Calculated properties

crystal & space group & case & theory & remark & result \\
\hline
Sr6AlGaN6 & P-6 & - & PET-OMat-S (machine-learned potential) & - & S-wave velocity of the polycrystalline material 2.899 km/s; Debye temperature from elastic constants 355.3 K \\
yttrium oxide (Y$_2$O$_3$) & R$\bar{3}$c & neutral hydrogen interstitial ($\mathrm{H_{i}}$), 30-atom cell & r2SCAN meta-GGA & - & net μ$_{spin}$ per cell 1 Bohr magnetons; maximum site-projected spin moment 0.188 Bohr magnetons \\
AlGaH$_6$ & Imma & - & GGA-PBE & - & calculated width of the largest electronic gap close to E$_F$ 1.105 eV; calculated energy separation between the highest filled and lowest empty states 1.105 eV \\
Al3BN4 & - & sheet & TPSS & - & ionization potential 5.4 eV \\
NbWS4 & P-6m2 & Cl substituting for S (next to 3 W), 1 in 16 & optB88-vdW & doubtful: it includes the strain energy of another functional's geometry & energy of substitution 0.9 eV \\
HgZn$_2$Te$_3$(11$\bar{2}$0) slab & P3m1 & 8.8 Å film & GGA-PBEsol & - & conduction band minimum below the vacuum level 3.8 eV \\
Fe$_5$Ni & Cmmm & - & DFT-LDA & - & calculated band gap 0.0 eV \\
PbSn & Pmma & (100) surface, 11.8 Å film & GGA-PBEsol & - & density of states within about 0.2 eV of the Fermi energy 0.413 states/eV per atom \\
Ga3SbAs2 & P3m1 & neutral As vacancy (site 2 of 2), 24-atom cell, from the pure elements & DFT-LDA & doubtful: it includes the strain energy of another functional's geometry & E$_{form}$ 3.0 eV \\
Hf5NbN6 & C2/m & - & GGA-PBE & doubtful: it includes the strain energy of another functional's geometry & formation energy per atom -1.8 eV atom⁻¹ \\
MnZnTe2 & P-3m1 & - & DFT-LDA & - & density of states within about 0.2 eV of the Fermi energy 0.474 states/eV per atom; avg. Fermi velocity v$_F$ 3.695 10⁵ m/s; electron spin polarization in an energy window around E$_F$ 0.62 %; maximum site-projected spin moment 4.313 Bohr magnetons \\
iron tetraboride (FeB$_4$) & Pnnm & (010) surface plane, 7.9 Å film & GGA-PBEsol & doubtful & workfunction 5.8 eV \\
IrPt & C2/m & - & GGA-PBE & - & volume per atom 15 Å³ per atom \\
Al$_5$GaN$_6$ & P31m & - & GGA-PBEsol & - & unit-cell parameter a 5.409 Å; lattice constant c 5.025 Å \\
Ti2HgSn & Pmmm & (110) surface, 7.3 Å film & r2SCAN meta-GGA & doubtful: it includes the strain energy of another functional's geometry & E$_{surf}$ 1.1 J/m2 \\
C54 titanium disilicide & Fddd & tin substitutional on silicon ($\mathrm{Sn_{Si}}$), under +2.4% of biaxial strain in the (001) plane, 1 in 24 & SevenNet-l3i5 (machine-learned potential) & - & energy of substitution 0.9 eV \\